Simulation summary

crystal & symmetry & method & heat of formation [eV/atom] \\
\hline
La$_2$AgGa$_3$ & P3m1, #156 & r²SCAN & -0.64 \\